First-principles data

alpha-GeTe was studied in AM05, where its lowest q = 0 optical phonon frequency ν_opt (minus sign if imaginary) equals 81.93 1/cm. O8Si2SnTi (P3) (at 1.5 GPa) was studied in HSEsol, where its calculated electronic band gap equals 5.43 eV. A two-dimensional structure of AsGaP2 (+1.5% uniaxial strain along a shortest lattice vector, other dimensions held) was studied in HSE06@PBE, where its calculated direct band gap equals 1.170 eV. Cd5SSe2Te2 (R3m) (-1% uniaxial strain along [0001]) was studied in DFT (PBE), where its mean ε_trans equals 0.298 %. CdHgS5Zn3 (R3m) (-0.75% biaxial strain in the (11-20) plane) was studied in DFT (LDA), where its m_e* equals 0.11 m₀. SrSc2NbO6 (R32) was studied in MACE-MPA-0 (machine-learned potential) (remark: without LO-TO splitting), where its top zone-centre optical mode equals 723 1/cm. Within GFN1-xTB (tight binding), GeSi2 (P-3m1) is found to have an average volume per atom of 22.7 Å3/atom. Ba2NI (R-3m) was studied in DFT (PBEsol), where its unit-cell parameter a equals 4.164 Å, its lattice parameter c equals 24.83 Å, its theoretical density equals 5.553 g/cc and its average nearest-neighbor distance equals 3.008 Å. Within DFT (r2SCAN), a two-dimensional structure of GaTe (on the lattice of GaSe) is found to have a lowest q = 0 optical phonon frequency ν_opt (minus sign if imaginary) of 45.49 1/cm. Within DFT (PBEsol), Cu2S3Sc2Se (C2) (-1% uniaxial strain along [100]) (remark: doubtful) is found to have a mean ε_trans of 0.514 %. Br2PPb2Rb (P-6m2) (-2% biaxial strain in the (0001) plane) was studied in DFT (r2SCAN), where its strain energy equals 4.493 meV/atom and its mean in-plane stress (negative in compression) equals -1.091 GPa. B6Fe2IrNi3 (Amm2) was studied in DFT (PBE), where its near-Fermi-level density of states (DOS, window half-width ≈ 0.4 eV) equals 0.404 states/eV per atom, its spin polarization P close to the Fermi level equals -8.54 % and its largest local magnetic moment (spin contribution) equals 1.398 μ_B.